Crystal & Symmetry & System & Theory & Remark & Result \\
\hline
attack of HF$_2$⁻, accompanied by NH$_4$⁺, that cleaves the Zr–O bond of Zr(OH)$_3$-OZr(OH)$_3$ (a molecular model of ZrO$_2$) in water & - & 3 further explicit waters, etchant at 1 mol/L, its parts already together, a path on which the metal first binds the new group & r2SCAN-D4/SMD//B3LYP-D4 & this method missed its lab check; in ωB97M-V/SMD it lies below a neighboring minimum, so is no barrier from that side; includes the metal's uptake of water; the metal may hold too few waters; forms with a further bridge, which can be much lower, were left out & Gibbs free energy of TS3 (Zr-F bond formation) relative to the separated reactants at 25 °C -89.2 kJ mol⁻¹; Gibbs free energy of the fourth transition state (Zr-O bond cleavage) relative to the separated reactants at 25 °C -103.6 kJ mol⁻¹ \\
amorphous InGaZnO4 of low density (5.53 g/cm³) & - & O atom (bonded to 1 In, 1 Ga and 1 Zn; to 1 In, 1 Ga and 2 Zn without the defect; 2.52 Å from the defect) at interstitial H (charge -1; as H on metal; nearest metals Zn at 1.7 Å, In at 1.9 Å, Zn at 3.0 Å, Ga at 3.3 Å and Ga at 3.5 Å) & LAK on r2SCAN geometries & such values missed their lab check; a learned potential made the glass; usually not the lowest form at this charge; the sign means little, as η is near 1 & ¹⁷O quadrupolar coupling constant C_Q -3.97 MHz \\
ML NbOCl$_2$ (structure type: NbOI$_2$) & - & at +4% strain along the metal-oxygen chain axis with the other axis held, relaxed from a polar start & r2SCAN+rVV10 & not checked against measurements & distance from 6-fold coordinated niobium to the nearest oxygen atom 1.77 angstrom; maximum Nb-O distance for Nb with 6 neighbors 2.25 angstrom; distance from 6-fold coordinated niobium to the nearest chlorine atom 2.44 angstrom; maximum Nb-Cl distance for Nb with 6 neighbors 2.52 angstrom \\
beta-Si$_3$N$_4$ & No. 176 & N vacancy, charge -2, spin 1/2, on the N site with 3 Si at a mean 1.74 Å, about Cs symmetry, nucleus: Si with 3 N at 1.79 to 1.82 Å and 1 Si at 2.47 Å, 2.47 Å from the atom with the most spin, mean of 2 alike & DD-PBE0 on HSE06 geometries & the isotropic part lacks core polarization & isotropic part of the ²⁹Si hyperfine tensor -80.9 MHz; ²⁹Si dipolar hyperfine coupling T (A∥ = a$_{iso}$ + 2T) -15.8 MHz \\